crystal; space group; case; theory; result; expt.
CoPdNi2Si8; Cm; -; MACE-MPA-0 (machine-learned potential); "shear modulus (VRH average) 39.27 GPa; VRH Young's modulus 108.8 GPa; polycrystalline Poisson's ratio ν (Hill average) 0.386; longitudinal wave speed c_L in a polycrystal 6.490 km s⁻¹; transverse acoustic velocity v_T in polycrystalline form 2.797 km s⁻¹; Debye temperature (elastic) 390.5 K"; -
TiO2; Fm-3m; lattice fixed to that of HfO2; GGA-PBE; "shear modulus (VRH average) 42.50 GPa; VRH Young's modulus 115.5 GPa; single-crystal elastic constant C11 416.0 GPa; single-crystal elastic constant C12 -4.39 GPa; single-crystal elastic constant C44 0.41 GPa"; "unstrained TiO2 (phase not stated): Young's modulus = 290 GPa (ceramic); unstrained TiO2 (tetragonal): shear modulus = 113 GPa (293 K, polycrystal average from single-crystal data)"
SiGe; P3m1; -; SevenNet-l3i5 (machine-learned potential); "shear modulus (VRH average) 39.49 GPa; VRH Young's modulus 101.4 GPa; single-crystal elastic constant C11 133.3 GPa; single-crystal elastic constant C12 51.31 GPa; single-crystal elastic constant C13 49.09 GPa; single-crystal elastic constant C33 139.0 GPa"; -
B8 AlAs; -; -; MACE-MPA-0 (machine-learned potential); "shear modulus (VRH average) 34.79 GPa; VRH Young's modulus 91.33 GPa; total-energy difference E − E_Pa-3 106.1 meV per atom; polycrystalline Poisson's ratio ν (Hill average) 0.313; longitudinal wave speed c_L in a polycrystal 5.290 km s⁻¹; transverse acoustic velocity v_T in polycrystalline form 2.762 km s⁻¹"; "AlAs (F-43m): shear modulus = 44 GPa, Young's modulus = 116 GPa, longitudinal speed of sound = 5.7 km/s (approximate, derived from GaAs/AlAs superlattice line frequencies with elastic model, along growth axis, Raman folded acoustic phonons); AlAs (zincblende, F-43m): Poisson's ratio = 0.3"
SnSi5; P31m; -; GFN1-xTB (tight binding); "shear modulus (VRH average) 37.50 GPa; VRH Young's modulus 97.37 GPa; single-crystal elastic constant C11 134.7 GPa; single-crystal elastic constant C12 56.26 GPa; single-crystal elastic constant C13 44.67 GPa; single-crystal elastic constant C33 164.4 GPa"; -
Mg2CdHgTe4; Cm; -; PET-OMat-S (machine-learned potential); "shear modulus (VRH average) 11.98 GPa; VRH Young's modulus 32.28 GPa; polycrystalline Poisson's ratio ν (Hill average) 0.347; longitudinal wave speed c_L in a polycrystal 3.167 km s⁻¹; transverse acoustic velocity v_T in polycrystalline form 1.533 km s⁻¹; Debye temperature (elastic) 156.1 K"; -
FeCo3; Pm-3m; -; PET-OMat-S (machine-learned potential); "shear modulus (VRH average) 76.10 GPa; VRH Young's modulus 200.5 GPa; single-crystal elastic constant C11 234.8 GPa; single-crystal elastic constant C12 156.7 GPa; single-crystal elastic constant C44 118.7 GPa; polycrystalline Poisson's ratio ν (Hill average) 0.317"; -
CuAu-ordered GaSb0.5As0.5; -; -; GGA-PBEsol; "shear modulus (VRH average) 34.76 GPa; VRH Young's modulus 87.09 GPa; single-crystal elastic constant C11 109.3 GPa; single-crystal elastic constant C12 24.15 GPa; single-crystal elastic constant C13 42.12 GPa; single-crystal elastic constant C33 93.12 GPa"; -
Fe2PdPt; P3m1; -; EAM (force field); "shear modulus (VRH average) 50.33 GPa; VRH Young's modulus 137.2 GPa; single-crystal elastic constant C11 261.0 GPa; single-crystal elastic constant C12 170.8 GPa; single-crystal elastic constant C13 105.9 GPa; single-crystal elastic constant C33 237.7 GPa"; -
ordered TiSi0.875Ge0.125; Fmmm; -; PET-MAD-S 1.6 (machine-learned potential); "shear modulus (VRH average) 51.16 GPa; VRH Young's modulus 135.9 GPa; polycrystalline Poisson's ratio ν (Hill average) 0.328; longitudinal wave speed c_L in a polycrystal 6.585 km s⁻¹; transverse acoustic velocity v_T in polycrystalline form 3.332 km s⁻¹; Debye temperature (elastic) 454.1 K"; -
Rb5PBr2; P4/mmm; -; PET-MAD-S 1.6+D3(BJ) (machine-learned potential); "shear modulus (VRH average) 5.98 GPa; VRH Young's modulus 14.51 GPa; single-crystal elastic constant C11 20.51 GPa; single-crystal elastic constant C12 -1.27 GPa; single-crystal elastic constant C13 3.46 GPa; single-crystal elastic constant C33 25.31 GPa"; -
Zr5CN4; R-3m; -; PET-OMat-S (machine-learned potential); "shear modulus (VRH average) 136.7 GPa; VRH Young's modulus 342.8 GPa; single-crystal elastic constant C11 410.2 GPa; single-crystal elastic constant C12 135.4 GPa; single-crystal elastic constant C13 153.9 GPa; single-crystal elastic constant C33 381.7 GPa"; -
In2GaAlS6; P-6m2; -; SevenNet-0+D3(BJ) (machine-learned potential); "shear modulus (VRH average) 18.32 GPa; VRH Young's modulus 50.92 GPa; single-crystal elastic constant C11 92.32 GPa; single-crystal elastic constant C12 76.69 GPa; single-crystal elastic constant C13 57.60 GPa; single-crystal elastic constant C33 127.0 GPa"; -
Fe3CoB4; Pm; -; PET-OMat-S (machine-learned potential); "shear modulus (VRH average) 143.9 GPa; VRH Young's modulus 365.0 GPa"; -
ordered In0.8Ga0.2Sb; I-4m2; -; GGA-PBE; "shear modulus (VRH average) 20.41 GPa; VRH Young's modulus 51.92 GPa; single-crystal elastic constant C11 68.33 GPa; single-crystal elastic constant C12 16.65 GPa; single-crystal elastic constant C13 28.56 GPa; single-crystal elastic constant C33 56.64 GPa"; -
Ruddlesden–Popper Ba3Sn2O7; -; -; rigid-ion Morse (force field); "shear modulus (VRH average) 58.53 GPa; VRH Young's modulus 150.6 GPa; single-crystal elastic constant C11 216.0 GPa; single-crystal elastic constant C12 73.07 GPa; single-crystal elastic constant C13 68.52 GPa; single-crystal elastic constant C33 204.5 GPa"; -